{"compound": "beta-Si3N4", "space_group": "P63/m", "system": "B on Si's site next to interstitial H, charge 0, atom: B with 3 N at 1.47 to 1.52 Å, part of the defect", "method": "r2SCAN ΔSCF", "remark": "such values missed their lab check, which had only other elements", "B 1s BE shift referenced to the boron-on-silicon defect with charge -1 [eV]": 0.65, "initial-state contribution to the B 1s core-level shift relative to substitutional B on the Si site in charge state -1 [eV]": 0.64, "final-state screening term in ΔEB(B 1s) relative to B_Si(q = -1) [eV]": 0.01}
{"compound": "cubic BAs", "system": "B-site Si, charge +1, atom: B with 4 As at 2.06 to 2.07 Å, 3.4 Å from the defect", "method": "HSE06 ΔSCF on r2SCAN geometries", "remark": "such values missed their lab check, which had only other elements", "B 1s core-level shift (CLS) referenced to the ideal bulk crystal [eV]": 0.47}
{"compound": "clean RuAl(110) slab", "system": "B atom (in BCl2; bonded to 2 Cl, and to 2 Ru of the surface) of reacted BCl3 (split into BCl2 (on Ru) and Cl (on Al and Ru)), adsorbate coverage of 1.00 per nm²", "method": "PBEsol ΔSCF on r2SCAN+rVV10 geometries", "remark": "not checked against measurements; other products may be lower", "B 1s binding energy shift relative to B bonded to 3 Cl in gas-phase BCl3, with the work function of the adsorbate-free surface added [eV]": -4.34}
{"compound": "zinc-blende SiGe", "space_group": "F-43m", "system": "interstitial B, an ordered alloy, charge -1, atom: B with 3 Si at 2.01 to 2.06 Å and 1 Ge at 2.06 Å, part of the defect", "method": "r2SCAN ΔSCF", "remark": "such values missed their lab check, which had only other elements; one k-point can split like atoms by about 0.3 eV", "B 1s BE shift referenced to the boron-on-germanium defect with charge -1 [eV]": -0.61, "initial-state contribution to the B 1s core-level shift relative to substitutional B on the Ge site in charge state -1 [eV]": -0.48, "final-state screening term in ΔEB(B 1s) relative to B_Ge(q = -1) [eV]": -0.13}
{"compound": "Mo(110)-(2×1)-O (θ = 1/2, 3-fold hollow sites)", "system": "B atom (in BH2; bonded to 2 H, and to O of the surface) of reacted B2H6 (split into B2H5 (on Mo and O) and H (on Mo)), adsorbate coverage of 0.89 per nm²", "method": "PBEsol ΔSCF on r2SCAN+rVV10 geometries", "remark": "not checked against measurements; other products may be lower", "B 1s binding energy shift with respect to B bound to 4 H and another B in gaseous B2H6 (adsorbate-free surface's work function added) [eV]": -1.95}
{"compound": "4H-SiC", "space_group": "P63mc", "system": "B on Si's site next to O on C's site, 4H polytype, charge +1, on the Si site with 4 C at 1.88 to 1.89 Å and the C site with 4 Si at 1.88 to 1.90 Å, atom: B with 3 C at 1.63 Å, part of the defect", "method": "r2SCAN ΔSCF", "remark": "such values missed their lab check, which had only other elements", "B 1s BE shift referenced to the boron-on-silicon defect with charge -1 [eV]": 1.30, "initial-state contribution to the B 1s core-level shift relative to substitutional B on the Si site in charge state -1 [eV]": 1.19, "final-state screening term in ΔEB(B 1s) relative to B_Si(q = -1) [eV]": 0.11}
{"compound": "h-BN", "system": "H interstitial, at the measured lattice, charge -1, atom: B with 1 H at 1.21 Å and 3 N at 1.54 Å, 1.2 Å from the defect", "method": "HSE06 ΔSCF on r2SCAN geometries", "remark": "such values missed their lab check, which had only other elements", "B 1s core-level shift (CLS) referenced to the ideal bulk crystal [eV]": -2.80}
{"compound": "bare NiAl(110)", "system": "B atom (bonded to 3 H, and to 2 Ni and Al of the surface) of intact adsorbed BH3, coverage 1.08 per nm²", "method": "PBEsol ΔSCF on r2SCAN+rVV10 geometries", "remark": "not checked against measurements", "B 1s binding energy shift relative to B bonded to 3 H in gas-phase BH3, with the work function of the adsorbate-free surface added [eV]": -5.01}
{"compound": "clean Ru(0001) surface", "system": "B atom (in BCl2; bonded to 2 Cl, and to 3 Ru of the surface) of reacted BCl3 (split into BCl2 (on Ru) and Cl (on Ru)), adsorbate coverage of 0.99 per nm²", "method": "r2SCAN ΔSCF on r2SCAN+rVV10 geometries", "remark": "not checked against measurements; other products may be lower", "B 1s binding energy shift relative to B bonded to 3 Cl in gas-phase BCl3, with the work function of the adsorbate-free surface added [eV]": -4.90, "initial-state B 1s binding energy shift (vs. B bound to 3 Cl in gaseous BCl3, work function of the adsorbate-free surface added) [eV]": -1.33, "final-state (FS) term of the B 1s CLS (ref. B bound to 3 Cl in BCl3 gas, adsorbate-free surface WF added) [eV]": -3.57}
{"compound": "wurtzite GaN", "space_group": "P63mc", "system": "N-site O complexed with Ga-site B, charge +1, atom: B with 3 N at 1.53 to 1.54 Å, part of the defect", "method": "HSE06 ΔSCF on r2SCAN geometries", "remark": "such values missed their lab check, which had only other elements", "B 1s BE shift referenced to the boron-on-gallium defect with charge 0 [eV]": 0.51}